Task: estimate the r2SCAN+rVV10 result for the reaction Li* + F* + HCOOH(g) → Li vacancy + Li(HCOO)(g) + HF(g) at a top Li atom (originally bonded to 5 F) on LiF(100) surface (surface unit cell of 1.18 nm²) (remark: this method missed its lab check on which materials etch).
Answer: energy of the overall reaction per atom removed 3.74 eV

Q: What does PBE0-D3(BJ)//ωB97X-D3(BJ) give for the metathesis reaction SiH(CH₃)₃ + Zn(C₂H₅)₂ → Si(CH₂CH₃)(CH₃)₃ + ZnH(C₂H₅) in the gas phase (remark: not checked against measurements)?
A: The ΔH‡ (298 K, singlet path, vs. separated reactants) is 131.1 kJ/mol.

Task: estimate the ωB97M-V//ωB97X-D3(BJ) result for the gas-phase dissociation Mo(OMe) → Mo + OCH3 (remark: not checked against measurements).
Answer: BDE at 0 K 3.01 eV

Q: What does optB88-vdW//rev-vdW-DF2 give for splitting of chemisorbed Cu(C₂H₅) into a copper adatom and adsorbed C₂H₅ on Cu(111) (remark: the same calculation in rev-vdW-DF2 missed its lab check)?
A: The activation energy from the adsorbed reactant is 0.52 eV.

Q: What does harmonic transition-state theory on r2SCAN+rVV10//rev-vdW-DF2 give for the P(CH₃)₂* fragmentation step giving PCH₃* + CH₃* on a θ-CuAl₂(001) slab terminated by Al (remark: the same calculation in rev-vdW-DF2 missed its lab check on barriers)?
A: The log10(kf/s⁻¹) at 200 °C is -1.3, the log10(kf/s⁻¹) at 300 °C is 1.3, the log10(kf/s⁻¹) at 400 °C is 3.1 and the lg(k_rev/s⁻¹) at 300 °C, site-normalised, unit coverages is -4.3.

Q: What does harmonic transition-state theory on RPBE//rev-vdW-DF2 give for MoO₂Cl₂* + Zn* → MoO₂Cl* + ZnCl* over Mo(110) at an Zn precoverage of 14.3 per nm² (1.12 nm² surface supercell) (remark: the barrier may be too low, as DFT didn't follow the whole path; DFT didn't follow the whole path; may be too fast, as any rise to the separated fragments isn't counted)?
A: The 200 °C forward rate constant per site at unit coverages, log10(k/s⁻¹) is 11.1, the 300 °C forward rate constant per site at unit coverages, log10(k/s⁻¹) is 11.3 and the 400 °C forward rate constant per site at unit coverages, log10(k/s⁻¹) is 11.4.

Task: estimate the transition-state theory on rev-vdW-DF2//r2SCAN+rVV10 result for Mo(CO)6 adsorbed on a full inhibitor layer of acetylacetone (enol) (bound by Hacac + NH2* → C5H7O2* + NH3; 3.4 per nm²), less one molecule per cell, on a-Si₃N₄ slab terminated by NH₂ (4.3 nm⁻²) and NH (4.3 nm⁻²) (1.16 nm² surface unit cell) (remark: not checked against measurements; one patch of a glass that a learned potential made; the slab has a lower form; with estimated vibrations).
Answer: Ea(molecular desorption, 250 °C) in the Arrhenius rate law 0.43 eV, decadic logarithm of the molecular desorption rate constant in s⁻¹ at 150 °C 11.2, decadic logarithm of the molecular desorption rate constant in s⁻¹ at 250 °C 12.3 and decadic logarithm of the molecular desorption rate constant in s⁻¹ at 350 °C 12.9

Task: estimate the rev-vdW-DF2 result for the Langmuir–Hinshelwood step AlCl₂* + Ti(N(CH₃)₂)2Cl₂* → AlCl₃* + Ti(N(CH₃)₂)2Cl* on the Al-terminated Al₃Ti(110) facet (remark: this method missed its lab check).
Answer: Ea relative to separately adsorbed reactants 0.46 eV

Task: estimate the CCSD(T)//PBE0-D3(BJ) result for the gas-phase reaction GeCl3(OH) → GeCl3 + OH (remark: not checked against measurements).
Answer: enthalpy of bond dissociation at 298 K 415.7 kJ/mol

Task: estimate the hybrid DFT (HSE06) result for a Si atom (bonded to 4 C at 1.85 to 1.90 Å; 1.8 Å from the defect's centre; 1.3 Å into the 4H-SiC from the interface at the C face (000-1) of 4H-SiC) at a C dangling bond (backed by three Si) (charge 0; spin moment 1 μB; 0.9 Å into the 4H-SiC from the interface at the C face (000-1) of 4H-SiC) in a stack of SiO2 on the polar faces of 4H-SiC (model 3) (remark: one small model of the interface).
Answer: q_IAO(Si) in the ground state 1.06 e

Task: estimate the binary-encounter-Bethe (BEB) theory on Hartree-Fock orbitals with an ωB97M-V threshold result for gaseous LaH2(NH2) (name: amidodihydridolanthanum) (remark: not checked against measurements; Hartree-Fock's electronic state may differ from DFT's).
Answer: maximum total ionisation cross section by electron impact 9.78 Å² and position of the maximum in the electron ionisation cross-section 62 eV

Task: estimate the r2SCAN ΔSCF on r2SCAN+rVV10 geometries result for a C atom (in C5H6F3O2; bonded to H, O and 2 C) of reacted trifluoroacetylacetone (enol) (turned into C5H6F3O2 (with H from the slab, on Si)) on silicon (100) surface in the 2×1 reconstruction with one hydrogen atom bonded to each dimer atom (coverage = 0.85/nm2) (remark: not checked against measurements; other products may be lower).
Answer: core-level C 1s binding-energy shift (relative to C bonded to O and 2 C in gaseous Htfac, 1.24, 1.41 and 1.54 Å from its heavy neighbours) -1.92 eV, initial-state part of the C 1s shift (relative to C bonded to O and 2 C in gaseous Htfac, 1.24, 1.41 and 1.54 Å from its heavy neighbours) -0.49 eV and final-state (screening) part of the C 1s shift (relative to C bonded to O and 2 C in gaseous Htfac, 1.24, 1.41 and 1.54 Å from its heavy neighbours) -1.43 eV

Task: estimate the rev-vdW-DF2 result for the reaction TiF4* + SiI3* → TiF3* + SiFI3* on Si-terminated C49-TiSi2(021) (axes a < c < b) (remark: this method missed its lab check; the surface itself rearranges; an adsorbate has partly split; further bonds break past the saddle).
Answer: Ea relative to separately adsorbed reactants 0.40 eV

Q: What does RPBE on r2SCAN geometries give for platinum incorporated on the nitrogen sublattice in tetragonal NTi₂ (space group P4₂/mnm, #136) (rich conditions defined by equilibrium with the elemental solids or by vacancy formation energies falling to zero, other intermetallic or compound phases disregarded) (remark: not checked against measurements)?
A: The Pt impurity formation energy in the Ti-rich limit, referenced to bulk Pt is 2.29 eV and the Pt impurity formation energy in the N-rich limit, referenced to bulk Pt is 5.84 eV.

Q: What does r2SCAN-D4//ωB97X-D3(BJ) give for the gas-phase ion-pair formation e⁻ + SnH2(tBu) → SnH(tBu)⁺ + H⁻ + e⁻ (remark: not checked against measurements)?
A: The thermochemical threshold at 0 K is 8.68 eV.

Q: What does LDA on PBEsol geometries give for P randomly substituted for Si in tetragonal Si₂W (space group I4/mmm, #139) (3.2 defects per 100 lattice sites, i.e. 5% of the Si sublattice)?
A: The density of states at the Fermi level is 0.17 states/(eV atom).

Q: What does hybrid DFT (HSE06) give for H interstitial in 3:2:1 (In:Ga:Zn) amorphous In-Ga-Zn oxide (averaged over samples) (remark: a learned potential made the glass; not checked against measurements; the RPA puts such levels lower in energy)?
A: The depth of the (+1/-1) level below the conduction band edge with each charge state at its most stable site and only the hydride counted at -1 is -0.97 eV.

Task: estimate the HISS result for interstitial nickel in wurtzite GaN (spin magnetic moments of 2 and 1 μB in charge states +2 and +1, respectively) (remark: the carrier changes its orbital on the way; from an extrapolated curve; such barriers missed their lab check, and real ones can be far lower).
Answer: classical activation energy for electron capture at charge +2, from the CC diagram 1.09 eV

Task: estimate the transition-state theory on r2SCAN+rVV10 result for bis(tert-butylimido)bis(dimethylamido)molybdenum adsorbed on a full inhibitor layer of butylphosphonic acid (bound by BuPO3H2 → PC4H10O3* + ½ H2; 5.6 per nm²) on clean (100)-oriented TiN surface (1.78 nm² slab cell, gas phase at 10 Pa) (remark: not checked against measurements; its electronic state is in doubt; with estimated vibrations).
Answer: log10(θ) at adsorption-desorption equilibrium for the intact molecule, 250 °C, reactions ignored -11.0

Task: estimate the r2SCAN+rVV10 result for an isolated slab with 7 metal-atom layers built from bulk P21/c HfO₂ in the (101) orientation (before adsorption) (remark: not checked against measurements).
Answer: average bond length d_avg in cation layer 1 from the surface (mean of both sides of the slab) 2.022 angstrom, average bond length d_avg in cation layer 2 from the surface (mean of both sides of the slab) 2.105 angstrom, average bond length d_avg in cation layer 3 from the surface (mean of both sides of the slab) 2.122 angstrom and average bond length d_avg in cation layer 4 from the surface (mean of both sides of the slab) 2.123 angstrom

Task: estimate the harmonic transition-state theory on rev-vdW-DF2 result for SiCl₃I* → SiCl₃* + I* on the Si-terminated NbSi₂(10-12) surface (remark: this method missed its lab check on barriers).
Answer: log10(kf/s⁻¹) at 200 °C 10.3, log10(kf/s⁻¹) at 300 °C 10.7, log10(kf/s⁻¹) at 400 °C 11.0, lg(k_rev/s⁻¹) at 300 °C, site-normalised, unit coverages -1.8 and log10 of the reactive sticking coefficient at 300 °C -1.3

Task: estimate the a collision-limit estimate on PBE0-D3(BJ) result for the gas-phase reaction [GaMe2(OiPr)]2 → 2 GaMe2(OiPr) (remark: not checked against measurements).
Answer: upper-bound log10 k(p→∞) at 200 °C, with k in s⁻¹ 0.6, upper-bound log10 k(p→∞) at 300 °C, with k in s⁻¹ 4.2 and upper-bound log10 k(p→∞) at 400 °C, with k in s⁻¹ 6.6

Q: What does LAK on r2SCAN geometries give for a Ga atom (bonded to 4 O; to 5 O without the defect; 3.80 Å from the defect) at interstitial H (charge +1; as a hydroxyl; nearest metals Zn at 2.4 Å, In at 2.6 Å, Ga at 2.6 Å, In at 2.7 Å and In at 2.8 Å) in amorphous indium gallium zinc oxide with an atomic ratio of In:Ga:Zn = 10:1:1 (remark: such values missed their lab check; a learned potential made the glass)?
A: The ⁷¹Ga quadrupolar coupling constant C_Q is 20.7 MHz.

Q: What does r2SCAN+rVV10 give for the band of the O-H stretch of weakly hydrogen-bonded OH bonded to Si (the higher in wavenumber of 2 such; 2 modes per cell) at the reacting site after the step O-H* + HfBr4 → O-HfBr3* + HBr on (101)-oriented alpha-cristobalite SiO₂ with 4.9 Q3 Si-OH surface sites per nm² (1.6 nm² supercell) (remark: not checked against measurements; the product may have lower forms)?
A: The IR intensity per cell with the field normal to the surface is 95 km/mol.